First-principles data

## the reaction SiIOH* → SiOH* + I* on Si-terminated hexagonal MoSi2(10-11)
harmonic transition-state theory on rev-vdW-DF2 results
remark: this method missed its lab check on barriers; the saddle has no imaginary mode on a rigid slab; the barrier may be too low, as DFT didn't follow the whole path
base-10 logarithm of the forward reaction rate constant in s⁻¹ at 200 °C: 9.4
base-10 logarithm of the forward reaction rate constant in s⁻¹ at 300 °C: 10.2
base-10 logarithm of the forward reaction rate constant in s⁻¹ at 400 °C: 10.7

## In-Ga-Zn oxide (amorphous, 1:3:6 metal atomic ratio), O atom (bonded to 2 Ga and 2 Zn; 3.80 Å from the defect) at interstitial H (charge -1; as H on metal; nearest metals Ga at 1.7 Å, Zn at 1.8 Å, Ga at 2.2 Å, Ga at 2.6 Å and In at 3.5 Å)
r2SCAN meta-GGA results
remark: such values missed their lab check; a learned potential made the glass; usually not the lowest form at this charge
¹⁷O quadrupolar coupling constant C_Q: 3.71 MHz
asymmetry parameter η of the electric field gradient tensor: 0.38

## BCl3 adsorbed on Co(0001)
rev-vdW-DF2 results
remark: this method missed its lab check on binding energies
Gibbs adsorption energy within the harmonic approximation at 200 °C and 10 Pa: -0.10 eV
Gibbs adsorption energy within the harmonic approximation at 300 °C and 10 Pa: 0.14 eV
Gibbs adsorption energy within the harmonic approximation at 400 °C and 10 Pa: 0.38 eV

## germanium (Ge), substitutional cadmium dopant, defect charge of -2
DFT (PBEsol) results
Cd–Ge interatomic distance (4 closest Ge neighbours): 2.50 Å